Calculations on vanadyl arsenate (Pna2_1) with r²SCAN yield a magnitude of CQ(As) of 49.7 MHz and an As NQR frequency ν_NQR (highest line) of 27.1 MHz.
With r²SCAN, we obtain for Ca5Sn3 (P6_3/mcm) a product of resistivity and electron mean free path along the least favourable axis of 64.8 ×10⁻¹⁶ Ω m².
With r2SCAN+rVV10, we obtain for Eu4Sb2O (I4/mmm) a local magnetic moment on Sb of -0.12 μB and a local magnetic moment on O of -0.11 μB.
With r²SCAN, we obtain for Ag6Au5Sb (C2/m) an occupation n_5p per Sb atom of 3.6 and a Sb 5p-band center vs. EF (occupied states) of -4.22 eV.
Calculations on TbNi2Si2 (I4/mmm) with r²SCAN yield an ε2^inter(3 eV) of 9.8 and an ε2^inter(5 eV) of 7.9.
Calculations on SrYAuTe2S (Cmcm) with r2SCAN+rVV10 shifted to the HSE06 gap yield a computed absorption edge offset above Eg of 0.56 eV, a direct absorption edge (α = 10 μm⁻¹) of 2.47 eV, a direct contribution to the absorption coefficient at 589 nm of 3.2 per μm and a η_max of an ideal 0.5 μm thick solar cell (direct transitions only) of 17.9 %.
Calculations on TaMn2 (Fd-3m) with r²SCAN (remark: With all its spins parallel, the crystal lies 27 meV per spin above this order in r2SCAN, which is far less than in the model. So its spins don't follow the model, and none of these values can be relied on) yield a mean atomic spin moment of manganese including its induced spin density of 1.76 μB.
With r²SCAN, we obtain for PdAuGe2 (P21/m) a reflectance at 450 nm of 63 %, a reflectance at 550 nm of 65 %, a reflectance at 633 nm of 66 % and a reflectance at 650 nm of 67 %.